Simulation summary

Q: What does PBE give for Rb3Se4V in #121?
A: The atomic volume is 45 A^3/atom.

Task: estimate the SevenNet-0 (machine-learned potential) result for O4RuTi in #113 (under uniaxial strain of -0.5% in the [001] direction).
Answer: frequency of the lowest Γ-point optical mode (negative values denote imaginary frequencies) 102.1 1/cm